Computed values

Cs2YbBrCl3 (Cmme)
functional: MACE-MPA-0 (machine-learned potential)
volume: 38.9 Å³ per atom